HgZnGaBi2 (P2/m) was studied in DFT-PBE, where its volume equals 28.9 Å³/atom. Mo2CoPdSi2 (R-3m) (constrained to the Mo2CoNiSi2 lattice) was studied in DFT-PBE, where its density of states within about 0.2 eV of the Fermi level equals 0.709 states/eV per atom. Si2N2O (Cmc21) (+3% uniaxial strain along [010], other dimensions held) was studied in SevenNet-0 (machine-learned potential), where its energy relative to the unstrained cell equals 8.737 meV/atom and its uniaxial stress, positive in tension equals 7.682 GPa. La2AgCuGe4 (P-4m2) was studied in DFT-PBEsol, where its density of states within about 0.2 eV of the Fermi level equals 0.678 states/eV per atom. Within DFT-PBEsol, CoCuSi2As2 (R3m) is found to have an energy of formation of -0.04 eV/atom. SnSb (P-6m2) was studied in DFT-PBE, where its lattice constant a equals 3.360 Å, its lattice constant c equals 5.665 Å, its density equals 7.212 g/cm³, its mean distance to the nearest neighbour equals 3.360 Å and its shortest distance from Sn to another atom equals 3.360 Å. As measured, SnSb (phase not stated) has a density of 6.94 g/cm³. manganese antimonide (Cmcm) was studied in DFT-PBEsol, where its net moment equals 0.00 μB/atom. As measured, MnSb (phase not stated) has a saturation moment per atom of 1.75 μB (0 K, absolute saturation). Hg2Sn2S2TeSe (Pmm2) was studied in DFT-PBEsol, where its density of states within about 0.4 eV of the Fermi level equals 0.351 states/eV per atom.